PET-OMAD-S (machine-learned potential) gives Sn4Cu3Au4Pd in C2/m, no. 12 a softest optical mode frequency at q = 0 (negative if unstable) of 19.43 cm-1. GGA-PBEsol gives ordered Mg0.4Cd0.6S0.8Te0.2 in I-4m2, no. 119 a softest optical mode frequency at q = 0 (negative if unstable) of 33.28 cm-1. PET-OMat-S (machine-learned potential) gives Cr3Te in Fm-3m a softest optical mode frequency at q = 0 (negative if unstable) of 147.8 cm-1. LDA gives ordered Ba0.5Ca0.5FCl in P4mm, no. 99 (+1.6% uniaxial strain along [001], other dimensions held) a softest optical mode frequency at q = 0 (negative if unstable) of 100.5 cm-1, a ⟨ε∞⟩ of 3.205, a directionally averaged long-wavelength refractive index of 1.790 and a birefringence n∥ − n⊥ relative to the optic axis of -0.022. rev-vdW-DF2 gives Cd2PI in P3m1 (-2.4% biaxial strain in the (0001) plane) a softest optical mode frequency at q = 0 (negative if unstable) of 26.42 cm-1. PET-OMat-S (machine-learned potential) gives Be3C2Ge in P6_3/mmc, no. 194 a softest optical mode frequency at q = 0 (negative if unstable) of -279.5 cm-1. PET-OMat-S (machine-learned potential) predicts that Al2FeScO6 in P-3m1, no. 164 (remark: not the ground state) has a softest optical mode frequency at q = 0 (negative if unstable) of 120.3 cm-1. PET-OMat-S (machine-learned potential) predicts that PbTi2MnO6 in R3, no. 146 has a softest optical mode frequency at q = 0 (negative if unstable) of 97.10 cm-1. r²SCAN+rVV10 predicts that La2Si2O7 in Fd-3m (-2.4% uniaxial strain along [001]) has a softest optical mode frequency at q = 0 (negative if unstable) of 38.23 cm-1. PBEsol+D3 gives ordered CuGa0.5Al0.5O2 in P-3m1, no. 164 a softest optical mode frequency at q = 0 (negative if unstable) of 52.74 cm-1. GGA-PBE gives a 2D sheet of WSSe a softest optical mode frequency at q = 0 (negative if unstable) of 197.4 cm-1. PET-OMat-S (machine-learned potential) predicts that WTiO5 in Pmn2_1, no. 31 has a softest optical mode frequency at q = 0 (negative if unstable) of 29.31 cm-1. GFN1-xTB (tight binding) gives PbSi7C8 in P3m1 (at 10 GPa) a softest optical mode frequency at q = 0 (negative if unstable) of 58.78 cm-1. GGA-PBE gives SnHgPb4Te6 in P-3m1, no. 164 a softest optical mode frequency at q = 0 (negative if unstable) of 13.02 cm-1. LDA predicts that AlYPAs in R3m, no. 160 has a softest optical mode frequency at q = 0 (negative if unstable) of 24.03 cm-1. r²SCAN predicts that NiBe12 in I4/mmm, no. 139 has a softest optical mode frequency at q = 0 (negative if unstable) of 116.6 cm-1.